Calculated properties

[r2SCAN+U] Mo2NaO12P3 (space group C2): √⟨u²⟩ per Cartesian component for Na at 0 K = 0.075 angstrom, √⟨u²⟩ per Cartesian component for Mo at 0 K = 0.032 angstrom, √⟨u²⟩ per Cartesian component for P at 0 K = 0.039 angstrom, √⟨u²⟩ per Cartesian component for O at 0 K = 0.062 angstrom
[r2SCAN+U] CoP2O6 (space group C2/c), at 600 K: a-axis lattice thermal conductivity of a single 100 nm grain = 1.7 W/m·K, single-grain lattice thermal conductivity κl (b axis, 100 nm grain) = 1.6 W/m·K, lattice contribution to the thermal conductivity along c within one grain of size 100 nm = 4.5 W/m·K
[HSE06 with spin–orbit coupling] Mg2ZnS3 (space group Cc), holes: S (300 K, doping 1e+18 cm⁻³) = 639 μV/K, S (300 K, doping 1e+19 cm⁻³) = 441 μV/K, S (300 K, doping 1e+20 cm⁻³) = 254 μV/K, S (300 K, doping 1e+21 cm⁻³) = 104 μV/K
[HSE06 with spin–orbit coupling] AgBrHgS (space group Pmma), mobile holes (h⁺): maximum PF/τ at 300 K = 22 ×10¹⁰ W/(m K² s), maximum PF/τ at 600 K = 31 ×10¹⁰ W/(m K² s), maximum PF/τ at 900 K = 33 ×10¹⁰ W/(m K² s)
[r2SCAN with spin–orbit coupling] Cu2O2Sr (space group I4_1/amd), mobile holes (h⁺): S (900 K, doping 1e+18 cm⁻³) = 813 μV/K, S (900 K, doping 1e+19 cm⁻³) = 615 μV/K, S (900 K, doping 1e+20 cm⁻³) = 417 μV/K, S (900 K, doping 1e+21 cm⁻³) = 224 μV/K
[r2SCAN+rVV10] ordered W0.25Mo0.75Te0.5Se1.5 (space group P3m1), T/K = 300: cutoff frequency for 50% of the phonon heat transport = 64 1/cm, cutoff frequency for 90% of the phonon heat transport = 115 1/cm
[r2SCAN] BaO6TeZr (space group P-31c): rms thermal displacement of Ba atoms parallel to c at 298 K = 0.083 angstrom, u_rms of Ba perpendicular to c at 298 K = 0.112 angstrom, rms thermal displacement of Zr atoms parallel to c at 298 K = 0.110 angstrom, u_rms of Zr perpendicular to c at 298 K = 0.073 angstrom, rms thermal displacement of Te atoms parallel to c at 298 K = 0.083 angstrom, u_rms of Te perpendicular to c at 298 K = 0.070 angstrom
[r2SCAN] Al4O11Y4 (space group Pm): optical dielectric constant = 4.65, ionic dielectric constant = 14.7, refr. index = 2.16, optical anisotropy Δn = 0.132, normal-incidence reflectance below the band gap = 0.134, αe = 26.5 Å³ per formula unit